DFT results

[PBEsol ΔSCF on r2SCAN+rVV10 geometries] hydroxylated monoclinic ZrO₂(1̄11) surface (4.5 bridging OH/nm²), surface Zr atom (bonded to 6 O, and to Cl of the adsorbate; 1.7 Å below the adsorbate-free surface's top heavy atom) beside reacted HCl (split into Cl (on Zr) and H (on O)), coverage = 0.75/nm2 (remark: its lab check passed, but had no case like this; its calibration, in a metal, may not carry over; other products may be lower; less sure for a transition metal in a compound): Zr 3d5/2 binding energy (referenced to the vacuum level of the adsorbate-free surface, calibrated to one measured line) = 185.90 eV